First-principles data

[HSE06] a regular Si-O bond near the interface of amorphous SiO2 on β-Ga2O3(-201), 1.7 Å into the amorphous SiO2 from interface 1, total charge 0, reaction: Si-O + a free H atom → Si• + H-O (remark: one path at one site in one model; the bonds that change differ from those named; an end point may not be fully relaxed; the path dips below its start; the reactants have a lower arrangement; not checked against measurements): E_init relative to the isolated neutral site and a free H atom = 0.40 eV